Computed values

Compound  Case  Functional  Remark  Result
bare (110) face of molybdenum  reaction C3H9Si* + H2 → C3H10Si + H* at a full inhibitor layer of chlorotrimethylsilane (bound by SiMe3Cl → SiC3H9* + Cl*; 2.0 per nm²), 1.54 nm² supercell  optB88-vdW//r2SCAN+rVV10  r2SCAN+rVV10 missed its lab check on layers' densities and losses  overall reaction energy, separated reactants to separated products 0.41 eV
dissociation of gaseous GaCl(OH) into GaCl and OH  -  B2GP-PLYP-D3(BJ)//ωB97X-D3(BJ)  not checked against measurements  D_0 2.07 eV
initially bare (10-10) surface of wurtzite ZnO after O→S exchange of 6.0 per nm²  reaction O(surface) + H2S(g) → S(surface) + H2O(g), 1.34 nm² surface cell  RPBE//r2SCAN+rVV10  not checked against measurements  integral reaction energy at this coverage, averaged from zero coverage -0.84 eV; average reaction energy from 4.5 per nm² to this coverage -0.56 eV
gas-phase reaction AlMe(OH)2 → Al(OH)2 + Me  -  a collision-limit estimate on r2SCAN-D4//PBE0-D3(BJ)  not checked against measurements  upper limit of log10 k∞ (k∞ in s⁻¹) at 200 °C -18.1; upper limit of log10 k∞ (k∞ in s⁻¹) at 300 °C -11.9; upper limit of log10 k∞ (k∞ in s⁻¹) at 400 °C -7.5
solid Sn(S2CNEt2)2(Me)2  molecular solid, C2/c, 6 f.u. per primitive cell  rev-vdW-DF2  -  calculated density 1.574 g/cm^3; cell edge length parallel to the unique axis 12.230 Å; lowest Γ-point optical phonon wavenumber 11 cm⁻¹
gas-phase reaction CI4 → CI3 + I  -  PBE0-D3(BJ)  -  d$_{reactant}$(C-I), leaving ligand 2.149 Å; total Mayer-Wiberg bond order to the leaving ligand 0.97; relaxed force constant of the cleaved bond, before cleavage 178 N/m; atoms-in-molecules (AIM) charge on the leaving ligand in the reactant 0.16 e; electronic dissociation energy to unrelaxed fragments 207 kJ mol⁻¹
subsurface interstitial H under the Pt(111) surface  the most weakly bound atom of an adsorbed layer of 14.8 H atoms/nm² (7 per cell), with the others left on the surface, most stable site up to 2.15 Å deep  rev-vdW-DF2  -  maximum host-atom displacement induced by all H atoms in the cell 0.44 Å; energy cost of the host-lattice distortion caused by all H atoms in the cell together 0.53 eV
Mo–Br bond cleavage in adsorbed MoBr, leaving Mo* and Br*, on Mo$_5$Si$_3$(110) with Si termination  -  harmonic transition-state theory on r2SCAN+rVV10//rev-vdW-DF2  the same calculation in rev-vdW-DF2 missed its lab check on barriers; the barrier may be too low, as DFT didn't follow the whole path  log10 of the forward rate constant in s⁻¹ at 200 °C -2.3; log10 of the forward rate constant in s⁻¹ at 300 °C 0.3; log10 of the forward rate constant in s⁻¹ at 400 °C 2.2; log₁₀(k_−1/s⁻¹), reverse step, per site with θ = 1 for each reacting adsorbate, T = 300 °C 5.2